Computed values

formula & symmetry & case & functional & remark & calculated band gap [eV] & observed \\
\hline
BaAg2TiF8 & P2/m & (100) biaxial strain, ε = +0.75% & PBEsol+U & - & 2.07 & - \\
GaAlAsSb & P3m1 & - & MS-PBEl & - & 0.00 & - \\
B4NAs2Sb & I-42m & external pressure of 0.5 GPa & rSCAN & - & 1.51 & - \\
beryllium selenide (BeSe) & P-3m1 & - & DD-RSH-CAM & - & 4.35 & BeSe (F-43m): band gap 4.2 eV \\
GaB4As2P2Sb & P1 & - & MS-B86bl & - & 1.14 & - \\
α-germanium(II) telluride & - & - & HISS+SOC & - & 0.72 & optical gap 0.5 eV \\
titanium monosilicide (TiSi) & P21/m & - & DFT-LDA & - & 0.00 & TiSi (Pnma): band gap 0 eV (metallic, no gap) \\
diplatinum silicide (Pt2Si) & I4/mmm & - & DFT (PBEsol) & - & 0.00 & - \\
HfTeSe2S2 & P-1 & - & HSE06+D3(BJ) & - & 1.19 & - \\
CGe2Si5 & I-42m & +0.75% shear strain between [110] and [001] & evGW0@r2SCAN & - & 0.82 & - \\
NbMo5 & Cmmm & on the lattice of VMo5 & DFT (PBEsol) & - & 0.00 & - \\
Pt3GeSi2 & C222 & - & HSE12s & doubtful & 0.00 & - \\
MgZnHfTiN4 & P2/m & - & hybrid DFT (HSE06) & - & 1.81 & - \\
YZr4O9 & P1 & - & hybrid DFT (HSE06) & - & 0.00 & - \\
Al2IClBr4 & P1 & - & optB88-vdW & - & 3.10 & - \\
YTlSe2 & P63/mmc & - & hybrid DFT (HSE06) & - & 1.80 & - \\